DFT results

| formula | space group | system | theory | remark | result |
|---|---|---|---|---|---|
| Ag4 Au1 Bi2 Cu1 Te8 | I-4m2, no. 119 | - | PET-OMat-S (machine-learned potential) | - | wavenumber of the lowest-lying optical phonon at the Brillouin zone centre (negative if imaginary) 24.89 cm^-1 |
| Ti6GaSi | P-6m2 | - | PET-OMAD-S (machine-learned potential) | - | wavenumber of the lowest-lying optical phonon at the Brillouin zone centre (negative if imaginary) 135.8 cm^-1 |
| Fe3RuNi8 | C2/m | - | MACE-MPA-0 (machine-learned potential) | - | wavenumber of the lowest-lying optical phonon at the Brillouin zone centre (negative if imaginary) 115.7 cm^-1 |
| Li4 Zn3 | R-3m, no. 166 | C2/m before relaxation | PET-OMAD-S (machine-learned potential) | - | wavenumber of the lowest-lying optical phonon at the Brillouin zone centre (negative if imaginary) 94.19 cm^-1 |
| Ge1 In2 La6 Sn1 | F222, no. 22 | - | SevenNet-0 (machine-learned potential) | - | wavenumber of the lowest-lying optical phonon at the Brillouin zone centre (negative if imaginary) 26.17 cm^-1 |
| Ga1 Lu1 O3 | Cmcm, no. 63 | - | SevenNet-0 (machine-learned potential) | - | wavenumber of the lowest-lying optical phonon at the Brillouin zone centre (negative if imaginary) 84.24 cm^-1 |
| Al2 S2 Se3 | Cm, no. 8 | - | GGA-PBEsol | - | wavenumber of the lowest-lying optical phonon at the Brillouin zone centre (negative if imaginary) 110.7 cm^-1; mean high-frequency relative permittivity 8.927; direction-averaged n(0) 2.988 |
| Cr1 Mn3 V2 | R-3m, no. 166 | - | HSE12s | - | wavenumber of the lowest-lying optical phonon at the Brillouin zone centre (negative if imaginary) 162.8 cm^-1 |
| C1 Ir1 Mg1 Mn1 Ru1 | Pmmm, no. 47 | - | GGA-PBEsol | not the ground state | wavenumber of the lowest-lying optical phonon at the Brillouin zone centre (negative if imaginary) 106.4 cm^-1 |
| C6H28N6S6Sn2 | P-1, no. 2 | - | r²SCAN | - | wavenumber of the lowest-lying optical phonon at the Brillouin zone centre (negative if imaginary) 40.24 cm^-1 |
| Sc2OS2 | P4/nmm | - | rVV10 | - | wavenumber of the lowest-lying optical phonon at the Brillouin zone centre (negative if imaginary) 27.39 cm^-1 |
| Gd1 In2 Mg1 Pd4 | R-3m, no. 166 | - | MACE-MPA-0 (machine-learned potential) | - | wavenumber of the lowest-lying optical phonon at the Brillouin zone centre (negative if imaginary) 57.64 cm^-1 |